DFT results

| formula | system | theory | remark | log k (base 10, s⁻¹) referenced to the adsorbed state, T = 400 °C | log k (base 10, s⁻¹) referenced to the adsorbed state, T = 600 °C | log k (base 10, s⁻¹) referenced to the adsorbed state, T = 800 °C | log k (base 10, s⁻¹) referenced to the adsorbed state, T = 1000 °C |
|---|---|---|---|---|---|---|---|
| clean strained Si(001)-(2×1), ε_∥ = +1.5% | reaction PH3(g) → PH2* + H* (dissociative adsorption) at the two atoms of one dimer (bare Si and bare Si), 2.44 nm² surface cell | transition-state theory on HSE06-D3(BJ)//r²SCAN+rVV10 | r2SCAN+rVV10 missed its lab check on barriers | 7.5 | 8.7 | 9.4 | 9.9 |